DFT results

CHCOH/Rh(111)
functional: detailed balance with unit sticking on RPBE//rev-vdW-DF2
remark: the same calculation in rev-vdW-DF2 missed its lab check on binding energies
log10 of the desorption rate constant in s⁻¹ (200 °C): -9.2
log10 of the desorption rate constant in s⁻¹ (300 °C): -4.5
log10 of the desorption rate constant in s⁻¹ (400 °C): -1.2

Ru(CH2CHCHCH2)(CO)3/Ru(0001)
functional: detailed balance with unit sticking on r2SCAN+rVV10//rev-vdW-DF2
remark: the same calculation in rev-vdW-DF2 missed its lab check on binding energies
log10 of the desorption rate constant in s⁻¹ (200 °C): -33.1
log10 of the desorption rate constant in s⁻¹ (300 °C): -23.9
log10 of the desorption rate constant in s⁻¹ (400 °C): -17.5

Mo(N(CH3)2)4 adsorbed on Si-terminated tetragonal MoSi2(112)
functional: detailed balance with unit sticking on rev-vdW-DF2
remark: this method missed its lab check on binding energies; some starts fell apart, so it may be short-lived
log10 of the desorption rate constant in s⁻¹ (200 °C): 2.6
log10 of the desorption rate constant in s⁻¹ (300 °C): 5.5
log10 of the desorption rate constant in s⁻¹ (400 °C): 7.5

AlF/Mo(321)
functional: detailed balance with unit sticking on optB88-vdW//rev-vdW-DF2
remark: the same calculation in rev-vdW-DF2 missed its lab check on binding energies
log10 of the desorption rate constant in s⁻¹ (200 °C): -15.3
log10 of the desorption rate constant in s⁻¹ (300 °C): -9.9
log10 of the desorption rate constant in s⁻¹ (400 °C): -6.2

adsorbed N2 on Al/Rh-terminated RhAl(110)
functional: detailed balance with unit sticking on r2SCAN+rVV10//rev-vdW-DF2
remark: the same calculation in rev-vdW-DF2 missed its lab check on binding energies
log10 of the desorption rate constant in s⁻¹ (200 °C): 9.0
log10 of the desorption rate constant in s⁻¹ (300 °C): 10.0
log10 of the desorption rate constant in s⁻¹ (400 °C): 10.7

Ir(CH2CHCHCH2)Cp adsorbed on Ir(111)
functional: detailed balance with unit sticking on rev-vdW-DF2
remark: this method missed its lab check on binding energies
log10 of the desorption rate constant in s⁻¹ (200 °C): 7.4
log10 of the desorption rate constant in s⁻¹ (300 °C): 9.2
log10 of the desorption rate constant in s⁻¹ (400 °C): 10.5

WO2/W(110)
functional: detailed balance with unit sticking on optB88-vdW//rev-vdW-DF2
remark: the same calculation in rev-vdW-DF2 missed its lab check on binding energies
log10 of the desorption rate constant in s⁻¹ (200 °C): -49.2
log10 of the desorption rate constant in s⁻¹ (300 °C): -37.5
log10 of the desorption rate constant in s⁻¹ (400 °C): -29.3

atomic Br adsorbed on Si-terminated C54-TiSi2(111)
functional: detailed balance with unit sticking on RPBE//rev-vdW-DF2
remark: the same calculation in rev-vdW-DF2 missed its lab check on binding energies
log10 of the desorption rate constant in s⁻¹ (200 °C): -11.4
log10 of the desorption rate constant in s⁻¹ (300 °C): -7.0
log10 of the desorption rate constant in s⁻¹ (400 °C): -3.9

HMe-amd adsorbed on Ni-terminated δ-Ni2Si(100) (axes b < a < c), HMe-amd: N,N'-dimethylacetamidine
functional: detailed balance with unit sticking on RPBE//rev-vdW-DF2
remark: the same calculation in rev-vdW-DF2 missed its lab check on binding energies
log10 of the desorption rate constant in s⁻¹ (200 °C): 12.0
log10 of the desorption rate constant in s⁻¹ (300 °C): 13.1
log10 of the desorption rate constant in s⁻¹ (400 °C): 13.9

AlF3 adsorbed on Al/Ni-terminated NiAl(110)
functional: detailed balance with unit sticking on optB88-vdW//rev-vdW-DF2
remark: the same calculation in rev-vdW-DF2 missed its lab check on binding energies
log10 of the desorption rate constant in s⁻¹ (200 °C): -3.3
log10 of the desorption rate constant in s⁻¹ (300 °C): 0.2
log10 of the desorption rate constant in s⁻¹ (400 °C): 2.6

RhCl(CO)2* on the Si-terminated RhSi(011) surface (MnP structure type, axes b < a < c)
functional: detailed balance with unit sticking on optB88-vdW//rev-vdW-DF2
remark: the same calculation in rev-vdW-DF2 missed its lab check on binding energies
log10 of the desorption rate constant in s⁻¹ (200 °C): -17.8
log10 of the desorption rate constant in s⁻¹ (300 °C): -11.6
log10 of the desorption rate constant in s⁻¹ (400 °C): -7.2